crystal	system	functional	remark	spin-up minus spin-down s-electron count in the atomic PAW sphere [electrons]	l = 1 projected spin population in the atom's PAW augmentation sphere [electrons]	nd↑ − nd↓ in the atom's PAW sphere [electrons]
amorphous InGaZnO4 (cooled at 3 K/ps)	In atom (neighbours O at 2.00, 2.01, 2.11, 2.35 and 2.58 Å; nearest metal In at 3.36 Å; 4.61 Å from the defect) at an O vacancy (charge +1; the missing O was bonded to 3 Ga; nearest metals Ga at 1.9 Å, Ga at 1.9 Å, Ga at 2.2 Å, Ga at 2.9 Å and Zn at 3.4 Å)	HSE06 on r2SCAN geometries	a learned potential made the glass; this form is never the stable one in HSE06	-0.001	-0.001	0.000